Compound & Space group & System & Functional & Remark & Result \\
\hline
rhombohedral C7Ta6V & R-3m, rhombohedral & Nb_Ta defect (site 3 of 3), with 16.7% niobium & HISS & - & electronic DOS in a window of about ±0.4 eV centered on the Fermi energy 0.279 states/eV per atom \\
Pd6Au5Al & Immm & - & DFT-LDA & - & electronic DOS in a window of about ±0.4 eV centered on the Fermi energy 0.447 states/eV per atom \\
rhombohedral C4MoNTi4 & R-3m, rhombohedral & W_Mo defect, substituted fraction x = 1/4 & DFT (r2SCAN) & - & electronic DOS in a window of about ±0.4 eV centered on the Fermi energy 0.318 states/eV per atom \\
cubic GaO6Sr2Ti & Fm-3m, cubic & O_i⁰ defect, cell size N_atoms = 30 & hybrid DFT (HSE06) & doubtful: the average over energy may be far from the value at the Fermi level itself, and can even change the other way & electronic DOS in a window of about ±0.4 eV centered on the Fermi energy 0.262 states/eV per atom \\
tetragonal Mg3Ru & I4/mmm, tetragonal & - & hybrid DFT (HSE06) & - & electronic DOS in a window of about ±0.4 eV centered on the Fermi energy 0.420 states/eV per atom \\
trigonal C2N4Nb5W & P3m1, trigonal & - & optB88-vdW & - & electronic DOS in a window of about ±0.4 eV centered on the Fermi energy 0.297 states/eV per atom \\
Ge2BiGaTe5 & R3m & - & OFR2 & - & electronic DOS in a window of about ±0.4 eV centered on the Fermi energy 0.341 states/eV per atom \\
T′-lanthanum cuprate & - & As_O defect (6-fold site), substituted fraction x = 1/20 & DFT (r2SCAN) & - & electronic DOS in a window of about ±0.4 eV centered on the Fermi energy 0.155 states/eV per atom \\
tetragonal Fe2Ir9Ni & P4/mmm, tetragonal & v_Ni⁰ defect, cell size N_atoms = 48 & DFT (PBEsol) & doubtful & electronic DOS in a window of about ±0.4 eV centered on the Fermi energy 1.185 states/eV per atom; spin polarization near the Fermi level 8.22 %; total magnetic moment per cell 6.135 μB; largest single-site spin moment (m_max) 1.969 μB \\
V2TiMoS8 & Pmm2 & neutral S vacancy (next to 2 Ti and 1 V), 24-atom cell & DFT (r2SCAN) & - & electronic DOS in a window of about ±0.4 eV centered on the Fermi energy 0.373 states/eV per atom; spin polarization near the Fermi level -4.61 %; total magnetic moment per cell 3.063 μB; largest single-site spin moment (m_max) 0.948 μB \\
tetragonal Ga3InLa2Ni4 & P-4m2, tetragonal & Ga_La⁰ defect, cell size N_atoms = 30 & DFT (r2SCAN) & - & electronic DOS in a window of about ±0.4 eV centered on the Fermi energy 0.677 states/eV per atom \\
ZrVAg & P4/nmm & - & hybrid DFT (HSE06) & - & electronic DOS in a window of about ±0.4 eV centered on the Fermi energy 0.658 states/eV per atom \\